DFT results

Sr-Sn codoped zincblende AlN with 4.17% and 4.17% of the cations replaced, respectively, cell and ions relaxed to zero stress, single Al44Sr2Sn2N48 SQS cell; HSE06 on r²SCAN+rVV10 geometries (remark: not checked against measurements); total energy difference with respect to the wurtzite phase: 66.4 meV per formula unit
rocksalt-structured Al0.67Sc0.33N with substitutional Y at a cation fraction of 4.17%, cell and ions relaxed to zero stress, single Al30Sc16Y2N48 SQS cell; DFT-LDA (remark: the same calculation in r2SCAN+rVV10 missed its lab check); total energy difference with respect to the wurtzite phase: 36.2 meV per formula unit
Mg-Si codoped zincblende AlN with 25% and 25% of the cations replaced, respectively, cell and ions relaxed to zero stress, single Al24Mg12Si12N48 SQS cell; DFT (PBEsol) (remark: not checked against measurements); total energy difference with respect to the wurtzite phase: 48.7 meV per formula unit
planar-constrained hexagonal h-AlN with 16.7% of the cations replaced by Zn and 16.7% by Ti, cell and ions relaxed to zero stress, single Al32Zn8Ti8N48 SQS cell; r²SCAN+rVV10 (remark: not checked against measurements); total energy difference with respect to the wurtzite phase: 151.2 meV per formula unit
zinc blende AlN with Si on 6.25% of the cation sites and compensating vacancies on 2.08% of the cation sites, stress-free, one quasi-random Al44Si3N48 cell; r²SCAN+rVV10 (remark: not checked against measurements); total energy difference with respect to the wurtzite phase: 51.3 meV per formula unit
layered hexagonal (held flat) AlN with Lu on 4.17% of the cation sites, stress-free, one quasi-random Al46Lu2N48 cell; HSE06 on r²SCAN+rVV10 geometries (remark: not checked against measurements); total energy difference with respect to the wurtzite phase: 211.1 meV per formula unit
layered hexagonal GaN alloyed with Y (25% of the cation sublattice), flat layers imposed, cell and ions relaxed to zero stress, single Ga36Y12N48 SQS cell; r2SCAN meta-GGA (remark: not checked against measurements); total energy difference with respect to the wurtzite phase: 317.5 meV per formula unit
layered hexagonal (held flat) Ga0.75Sc0.25N with Al on 8.33% of the cation sites, stress-free, one quasi-random Ga32Sc12Al4N48 cell; DFT (PBEsol) (remark: not checked against measurements); total energy difference with respect to the wurtzite phase: 231.8 meV per formula unit
layered hexagonal Al0.83Sc0.17N alloyed with Ga (16.7% of the cation sublattice), flat layers imposed, cell and ions relaxed to zero stress, single Al32Sc8Ga8N48 SQS cell; DFT (PBEsol) (remark: not checked against measurements); total energy difference with respect to the wurtzite phase: 167.9 meV per formula unit
zinc-blende phase of GaN in which beryllium substitution for 6.25% of the cations is compensated by vacancies on 2.08% of the nitrogen sublattice, cell and ions relaxed to zero stress, single Ga45Be3N47 SQS cell; r²SCAN+rVV10 (remark: not checked against measurements); total energy difference with respect to the wurtzite phase: -4.0 meV per formula unit
Hf-substituted Al0.67Sc0.33N in the zinc blende structure, 12.5% of cation sites, charge-balanced by empty cation sites (4.17% of cation sites), cell and ions relaxed to zero stress, single Al24Sc16Hf6N48 SQS cell; HSE06 on r²SCAN+rVV10 geometries (remark: not checked against measurements); total energy difference with respect to the wurtzite phase: 198.4 meV per formula unit
rock salt AlN with Y on 8.33% of the cation sites, stress-free, one quasi-random Al44Y4N48 cell; DFT (PBEsol) (remark: the same calculation in r2SCAN+rVV10 missed its lab check); total energy difference with respect to the wurtzite phase: 242.3 meV per formula unit
Al0.83Sc0.17N (zinc blende, compensating vacancies: 2.08% of cation sites, 2.08% of N sites), cell and ions relaxed to zero stress, single Al39Sc8N47 SQS cell; HSE06 on r²SCAN+rVV10 geometries (remark: not checked against measurements); total energy difference with respect to the wurtzite phase: 95.7 meV per formula unit
rock salt GaN with Mg on 4.17% of the cation sites and Si on 4.17% of the cation sites, stress-free, one quasi-random Ga44Mg2Si2N48 cell; HSE06 on r²SCAN+rVV10 geometries (remark: the same calculation in r2SCAN+rVV10 missed its lab check); total energy difference with respect to the wurtzite phase: 900.8 meV per formula unit
layered hexagonal AlN alloyed with Sc (8.33% of the cation sublattice), flat layers imposed, cell and ions relaxed to zero stress, single Al44Sc4N48 SQS cell; r2SCAN meta-GGA (remark: not checked against measurements); total energy difference with respect to the wurtzite phase: 184.2 meV per formula unit
Mg-Ta codoped zincblende AlN with 16.7% and 8.33% of the cations replaced, respectively, cell and ions relaxed to zero stress, single Al36Mg8Ta4N48 SQS cell; r2SCAN meta-GGA (remark: not checked against measurements); total energy difference with respect to the wurtzite phase: 120.7 meV per formula unit
Lu-doped zinc-blende GaN (16.7% of cations replaced), cell and ions relaxed to zero stress, single Ga40Lu8N48 SQS cell; DFT-LDA (remark: not checked against measurements); total energy difference with respect to the wurtzite phase: 34.0 meV per formula unit
rocksalt-structured GaN with substitutional In at a cation fraction of 25%, cell and ions relaxed to zero stress, single Ga36In12N48 SQS cell; r²SCAN+rVV10 (remark: this method missed its lab check); total energy difference with respect to the wurtzite phase: 776.5 meV per formula unit
Al0.67Sc0.33N, layered hexagonal, buckling suppressed by constraint, Ti dopant on 6.25% and compensating V_cation on 2.08% of cation sites, cell and ions relaxed to zero stress, single Al28Sc16Ti3N48 SQS cell; DFT-LDA (remark: not checked against measurements); total energy difference with respect to the wurtzite phase: -0.7 meV per formula unit
NaCl-type AlN with 25% Zn and 12.5% V substitution on the cation sublattice, cell and ions relaxed to zero stress, single Al30Zn12V6N48 SQS cell; r²SCAN+rVV10 (remark: this method missed its lab check); total energy difference with respect to the wurtzite phase: 333.3 meV per formula unit
zinc blende AlN with Li on 16.7% of the cation sites and V on 16.7% of the cation sites, stress-free, one quasi-random Al32Li8V8N48 cell; r2SCAN meta-GGA (remark: not checked against measurements; a structure wasn't relaxed in its final electronic state; a structure has almost no gap, so the k-mesh may be too coarse; an electronic state is unsure; sensitive to the k-mesh or electronic state); total energy difference with respect to the wurtzite phase: 16.4 meV per formula unit
layered hexagonal (held flat) GaN with Zn on 12.5% of the cation sites and Zr on 12.5% of the cation sites, stress-free, one quasi-random Ga36Zn6Zr6N48 cell; DFT-LDA (remark: not checked against measurements); total energy difference with respect to the wurtzite phase: 302.1 meV per formula unit
Cr-doped zinc-blende AlN (50% of cations replaced), cell and ions relaxed to zero stress, single Al24Cr24N48 SQS cell; r²SCAN+rVV10 (remark: not checked against measurements; an electronic state is unsure; a structure has almost no gap, so the k-mesh may be too coarse; sensitive to the k-mesh or electronic state); total energy difference with respect to the wurtzite phase: -30.8 meV per formula unit
planar-constrained hexagonal h-GaN with 4.17% of the cations replaced by Ca and 4.17% by Si, cell and ions relaxed to zero stress, single Ga44Ca2Si2N48 SQS cell; r²SCAN+rVV10 (remark: not checked against measurements); total energy difference with respect to the wurtzite phase: 471.7 meV per formula unit